Simulation summary

We ran PBEsol on the band of the bend of OH bonded to Si (the lower in wavenumber of 2 such; one mode per cell) at the reacting site after the step Hf-O-H* + InMe3 → Hf-O-InMe2* + CH4 (earlier: HfCl4 binds at O-H and loses Cl as HCl, then H2O replaces the grafted group's Cl with OH, releasing HCl (three times)) on low-cristobalite SiO2(101) (single-silanol coverage: 4.9 nm⁻²) (1.6 nm² per periodic cell) (remark: not checked against measurements; noisy force constants; the product may have lower forms; rough, from few k-points) and found that its IR intensity per cell summed over both in-plane directions is 30 km/mol.

When the reaction CHNH2* → CNH2* + H* on Si-terminated Mo5Si3(110) is calculated with optB88-vdW//rev-vdW-DF2 (remark: the same calculation in rev-vdW-DF2 missed its lab check), the activation energy from the adsorbed reactant is 0.64 eV.